Computed values

When TiO$_{2}$ in P4$_{2}$/nmc is calculated with DFT (PBEsol), the calculated band gap is 2.5 eV. Measurements on TiO2 (phase not stated) find a band gap of 2.9 eV.
When Mo$_{2}$STe$_{3}$ in P$\bar{3}$m1 (-2.25% (0001) biaxial strain) is calculated with DFT-LDA, the calculated band gap is 0.0 eV.
When Al$_{3}$BN$_{4}$ in Pm (at a pressure of 8 GPa) is calculated with DFT (PBE), the calculated band gap is 4.4 eV.
We ran DFT (PBE) on Hf2Zr2Si3Ge in Pm (-1.2% biaxial strain in the (001) plane) and found that its calculated band gap is 0.0 eV.